Computed values

At the HSE06 level, neutral antimony on the phosphorus site (Sb_P) in In6P2As3Sb (space group P2/m, monoclinic) (supercell size: 24 atoms) shows a DOS within ~0.4 eV of E_F of 0.387 states/eV per atom.

According to MS-B86bl, Nb3Mo13 (space group Amm2) has a DOS within ~0.4 eV of E_F of 0.536 states/eV per atom.

According to r2SCAN, CdPtRh2O6 (space group Cmmm, orthorhombic) has a DOS within ~0.4 eV of E_F of 0.605 states/eV per atom.

According to HSE03, ZrV4W (space group F-43m) has a DOS within ~0.4 eV of E_F of 1.056 states/eV per atom.

According to HSE06+D3(BJ), a nitrogen substitutional on sulfur (N_S) (site 2 of 5) in Hf2TaS5Te (space group P1, triclinic) (1 in every 20 substituted) (remark: doubtful: the cells may differ in a second way, such as a distortion that only some of them made, so their differences needn't come from the stated change) has a DOS within ~0.4 eV of E_F of 0.136 states/eV per atom.

According to r2SCAN, a strontium substitutional on barium (Sr_Ba) (9-fold site) in Ba2CaAu (space group P4mm, tetragonal) (1 in every 16 substituted) has a DOS within ~0.4 eV of E_F of 0.973 states/eV per atom.

At the r2SCAN level, a neutral copper vacancy (V_Cu) (13-fold site) in TaCu3 (space group P4/mmm, tetragonal) (supercell size: 32 atoms) shows a DOS within ~0.4 eV of E_F of 0.577 states/eV per atom.

At the r2SCAN level, a palladium substitutional on gold (Pd_Au) in Ba2AuSn3 (space group Fmmm, orthorhombic) (1 in every 4 substituted) shows a DOS within ~0.4 eV of E_F of 0.388 states/eV per atom.

At the PBEsol level, Sc4Cu4Al4In3Sn (space group Immm, orthorhombic) shows a DOS within ~0.4 eV of E_F of 0.492 states/eV per atom, a G_Hill of 56.21 GPa, a modulus of elasticity (Hill average) of 140.1 GPa, a maximum phonon frequency at Γ (simulation cell) of 333.1 cm⁻¹, an alloy formation enthalpy from the Pmmm parent compounds ScCuAlSn and ScCuAlIn of -3.264 meV/atom and a Hill-averaged Poisson ratio of 0.246.

According to optB86b-vdW, a substitutional silicon impurity (Si_Pt) in face-centered cubic Pt (1 in every 27 substituted) has a DOS within ~0.4 eV of E_F of 1.341 states/eV per atom.

According to MS-B86bl, ordered Ba0.75Sr0.25Mg2 (space group P3m1, trigonal) has a DOS within ~0.4 eV of E_F of 0.778 states/eV per atom.

According to LDA, a palladium substitutional on gold (Pd_Au) in CaY2Au2CuIn3 (space group Cm, monoclinic) (1 in every 6 substituted) has a DOS within ~0.4 eV of E_F of 0.500 states/eV per atom.

At the LDA level, a zinc substitutional on gallium (Zn_Ga) (3-fold site) in GaB3N2P2 (space group Cm, monoclinic) (1 in every 4 substituted) shows a DOS within ~0.4 eV of E_F of 0.052 states/eV per atom.

At the SCAN+rVV10 level, a vanadium substitutional on palladium in L12 PdCu3 (1 in every 8 substituted) shows a DOS within ~0.4 eV of E_F of 0.384 states/eV per atom, a spin polarization around the Fermi energy of 5.79 %, a total magnetic moment per cell of 3.307 μ_B and a maximum site-projected spin moment of 2.146 μ_B.

According to PBEsol, Mg2Sc2Au2AgZn (space group P-4m2) has a DOS within ~0.4 eV of E_F of 0.521 states/eV per atom.

At the BEEF-vdW level, a neutral Sr vacancy in SrCa6Mg2 (space group P4/mmm) (36-atom cell) shows a DOS within ~0.4 eV of E_F of 1.150 states/eV per atom.

At the WC level, an antimony substitutional on germanium (Sb_Ge) in Ti4Co7Ge6 (space group Im-3m, cubic) (8.33% Sb-doped) shows a DOS within ~0.4 eV of E_F of 0.806 states/eV per atom.

According to r2SCAN, a calcium substitutional on platinum (Ca_Pt) in L12 PtNi3 (space group Pm-3m, cubic) (1 in every 8 substituted) has a DOS within ~0.4 eV of E_F of 1.034 states/eV per atom, a spin polarization around the Fermi energy of -67.11 %, a total magnetic moment per cell of 19.65 μ_B and a maximum site-projected spin moment of 0.786 μ_B.

According to WC, a lanthanum substitutional on yttrium (La_Y) (8-fold site) in Mn5Si3-type Y5Si3 (1 in every 20 substituted) has a DOS within ~0.4 eV of E_F of 0.682 states/eV per atom.

At the BEEF-vdW level, Ta3Sn (space group Pm-3n, cubic) shows a DOS within ~0.4 eV of E_F of 1.008 states/eV per atom.

At the r²SCAN+D3(BJ) level, an antimony substitutional on indium (Sb_In) in Bi2Te3-type In2Te3 (1 in every 14 substituted) (remark: doubtful: the cells may differ in a second way, such as a distortion that only some of them made, so their differences needn't come from the stated change) shows a DOS within ~0.4 eV of E_F of 0.121 states/eV per atom.

According to PBEsol, YSc2Pd4Zn (space group R-3m, rhombohedral) has a DOS within ~0.4 eV of E_F of 0.622 states/eV per atom.

According to PBEsol, neutral titanium on the niobium site (Ti_Nb) (site 2 of 3) in Ti4Nb3 (space group P21/m, monoclinic) (supercell size: 28 atoms) has a DOS within ~0.4 eV of E_F of 1.579 states/eV per atom.

At the GAM level, Sc6Ag5Cu (space group Immm, orthorhombic) shows a DOS within ~0.4 eV of E_F of 1.232 states/eV per atom.